1. H-terminated GaN(0001)-(2×2) with N adatoms, reaction H* → H(g) (desorption of a radical) at a surface N adatom, surface cell area 1.05 nm²: HSE06-D3(BJ)//r2SCAN+rVV10 (remark: not checked against measurements) desorption energy 4.96 eV
2. bilayer-stepped 4H-SiC(0001), otherwise H-saturated, reaction SiH3* → SiH3(g) (desorption of a radical) at a surface C atom at a step's edge, neighbouring C site occupied by H, cell area 2.62 nm²: HSE06-D3(BJ)//r2SCAN+rVV10 (remark: not checked against measurements) desorption energy 3.67 eV
3. H-covered diamond(001)-2×1, reaction H* → H(g) (desorption of a radical) at a surface C atom, surface cell area 1.01 nm²: rev-vdW-DF2//r2SCAN+rVV10 (remark: not checked against measurements) desorption energy 4.74 eV
4. otherwise clean GaAs(110) surface, reaction Ga(CH3)2* → GaCH3* + CH3(g) (desorption of a radical) at a surface As atom, surface cell area 1.35 nm²: rev-vdW-DF2//r2SCAN+rVV10 (remark: not checked against measurements; includes a rearrangement of the surface) desorption energy 2.60 eV
5. otherwise clean InP(110) surface, reaction CH3* → CH3(g) (desorption of a radical) at a surface In atom, adjacent to a bare phosphorus site, in-plane cell area 1.47 nm²: r2SCAN+rVV10 (remark: not checked against measurements) desorption energy 1.00 eV
6. bilayer-stepped 4H-SiC(0001), otherwise H-saturated, reaction Cl* → Cl(g) (desorption of a radical) at a surface C atom at a step's edge, neighbouring C site occupied by H, cell area 2.62 nm²: rev-vdW-DF2//r2SCAN+rVV10 (remark: not checked against measurements) desorption energy 3.31 eV
7. otherwise H-covered InN(0001), reaction CH3* → CH3(g) (desorption of a radical) at a surface In atom, H on three top atoms in four, a neighbouring In bears H, 1.30 nm² cell: RPBE//r2SCAN+rVV10 (remark: not checked against measurements) desorption energy 1.90 eV